Within r2SCAN+rVV10, the reaction Si-O + HF → Si-F + H-O of one molecule with one Si-O bond in amorphous SiO2 (at one 1.63 Å bond picked for a low transition state, with the attacked Si bonded to 4 O, and the leaving O to 2 Si at an angle of 125° to the bond) (remark: barely checked against measurements; a learned potential made the glass; probably about 0.2 eV too low, to judge by coupled cluster on molecules) is found to have an energy of the activated complex relative to the free gas and the bare glass of 0.44 eV and an activation barrier ΔE‡ referenced to the molecule's most stable precursor state at the bond of 0.90 eV.